| crystal | system | functional | remark | A_iso(⁷⁵As) [MHz] | ⁷⁵As anisotropic HFCC (A∥ − A_iso)/2 [MHz] |
|---|---|---|---|---|---|
| cubic GaAs | Si_As-Ga_As associate, charge +1, spin 1, about Cs symmetry, nucleus: As with 4 Ga at 2.43 to 2.47 Å, 4.03 Å from the atom with the most spin, mean of 2 alike | r2SCAN on HSE06 geometries | the ground state is unsure; the isotropic part lacks core polarization; in a test radical the isotropic part was over 25% off the all-electron value | 17.4 | 9.02 |